First-principles data

Formula; Space group; System; Functional; Remark; Result
bixbyite indium sesquioxide; #206; point defect Mg_In, at the In site with 6 O neighbors (average distance 2.19 Å), spin moment 2 μB in the +1 charge state and 1 μB in the 0 charge state; DD-r2SCAN; "the same atoms are lower as another defect; the host also self-traps holes; from an extrapolated curve; such barriers missed their lab check, and real ones can be far lower"; "classical hole capture barrier at charge 0 from the configuration coordinate diagram 0.00 eV; ΔEb for h⁺ capture (Marcus), initial charge state 0 0.02 eV"
indium gallium zinc oxide (InGaZnO₄); #10; W_In-V_Ga complex, ordered cation arrangement, at the In site with 6 O nearest neighbours, mean distance 2.19 Å, net magnetization 1 μB in charge state +1 and 0 μB in charge state 0, metastable structure in charge state +1; DFT (r2SCAN); "the same atoms are lower as another defect; such barriers missed their lab check, and real ones can be far lower"; "electron capture barrier Eb (classical, CCD, initial charge state q = +1) 0.48 eV; Marcus barrier for conduction-band electron capture by the +1 charge state 0.59 eV; classical hole capture barrier at charge 0 from the configuration coordinate diagram 0.02 eV; ΔEb for h⁺ capture (Marcus), initial charge state 0 0.02 eV"